First-principles data

## AlRu₂Y₂ [C2/c]
r²SCAN results
nearest neighbours (Ru–Ru): 2.52 Å
nearest neighbours (Ru–Al): 2.55 Å
nearest neighbours (Y–Ru): 2.89 Å

## NiCoZr₃ [C2/m]
r²SCAN results
nearest neighbours (Ni–Ni): 2.30 Å
nearest neighbours (Zr–Co): 2.48 Å

## NiSc₂ [C2/m]
r²SCAN results
nearest neighbours (Sc–Ni): 2.59 Å

## GdCo5 [P6/mmm]
r²SCAN results
nearest neighbours (Co–Co): 2.42 Å
nearest neighbours (Gd–Co): 2.86 Å

## Ti₃FeCu₂S₈ [R-3m]
r²SCAN results
nearest neighbours (Cu–S): 2.24 Å
nearest neighbours (Ti–S): 2.43 Å
nearest neighbours (Fe–S): 2.45 Å

## Ce₂LaTl₃Se₆ [C2/m]
r2SCAN+rVV10 results
nearest neighbours (Ce–Se): 2.98 Å
nearest neighbours (La–Se): 3.01 Å
nearest neighbours (Tl–Se): 3.31 Å

## RhLiS₄ [P2₁/c]
r²SCAN results
nearest neighbours (S–S): 2.08 Å
nearest neighbours (Rh–S): 2.38 Å
nearest neighbours (Li–S): 2.44 Å

## Pt₃NbMg₂Sb₃ [Cc]
r²SCAN results
nearest neighbours (Nb–Pt): 2.61 Å
nearest neighbours (Pt–Sb): 2.70 Å
nearest neighbours (Mg–Pt): 2.74 Å

## RuCa₂NaO₆ [P2₁/c]
r²SCAN results
nearest neighbours (Ru–O): 1.87 Å
nearest neighbours (Na–O): 2.26 Å
nearest neighbours (Ca–O): 2.30 Å

## CuLa₆Se₅ [C2/m]
r2SCAN+rVV10 results
nearest neighbours (La–Cu): 3.00 Å
nearest neighbours (La–Se): 3.04 Å

## C₁₄H₁₄CdCl₂N₂O₄ [P-1]
r2SCAN+rVV10 results
nearest neighbours (H–Cl): 2.43 Å
nearest neighbours (Cd–Cl): 2.60 Å

## C₁₁H₉Cl₂N₃O [P-1]
r2SCAN+rVV10 results
nearest neighbours (C–H): 1.08 Å
nearest neighbours (C–O): 1.21 Å
nearest neighbours (C–N): 1.32 Å
nearest neighbours (C–C): 1.37 Å
nearest neighbours (N–N): 1.38 Å
nearest neighbours (C–Cl): 1.72 Å

## PbFrSb [C2/m]
r2SCAN+rVV10 results
nearest neighbours (Pb–Sb): 3.02 Å
nearest neighbours (Fr–Sb): 3.95 Å

## InIrCoTi [F-43m]
r²SCAN results
nearest neighbours (Co–In): 2.70 Å
nearest neighbours (Ti–Co): 2.70 Å
nearest neighbours (Ti–Ir): 2.70 Å

## InCe₂KBr₈ [P2/m]
r2SCAN+U results
nearest neighbours (Ce–Br): 2.86 Å
nearest neighbours (In–Br): 3.21 Å
nearest neighbours (K–Br): 3.22 Å

## SnPt₅Pd₆ [Cmmm]
r²SCAN results
nearest neighbours (Pd–Pt): 2.78 Å
nearest neighbours (Pd–Sn): 2.78 Å
nearest neighbours (Pt–Pt): 2.78 Å

## GaMo₂B [P6₃/mmc]
r²SCAN results
nearest neighbours (Mo–B): 2.17 Å
nearest neighbours (Mo–Ga): 2.69 Å

## RhNi₂Nb [P4/mmm]
r²SCAN results
nearest neighbours (Nb–Rh): 2.61 Å
nearest neighbours (Ni–Ni): 2.61 Å

## SrYS2 [R-3m]
r²SCAN results
nearest neighbours (Y–S): 2.80 Å
nearest neighbours (Sr–S): 2.96 Å

## GaKRb₂As₂ [Ibam]
r2SCAN+rVV10 results
nearest neighbours (Ga–As): 2.55 Å
nearest neighbours (K–As): 3.26 Å
nearest neighbours (Rb–As): 3.37 Å

## CoGeSe [P2₁]
r²SCAN results
nearest neighbours (Co–Se): 2.28 Å
nearest neighbours (Co–Ge): 2.32 Å

## Dy₂SmRb₃S₆ [C2/m]
r2SCAN+rVV10 results
nearest neighbours (Dy–S): 2.76 Å
nearest neighbours (Sm–S): 2.81 Å
nearest neighbours (Rb–S): 3.28 Å

## YZr2Ti2 [P4/mbm]
r²SCAN results
nearest neighbours (Ti–Ti): 2.82 Å
nearest neighbours (Zr–Ti): 2.95 Å
nearest neighbours (Y–Ti): 3.26 Å

## GaTiZr₂ [P4/mmm]
r²SCAN results
nearest neighbours (Zr–Ga): 2.97 Å
nearest neighbours (Zr–Ti): 2.97 Å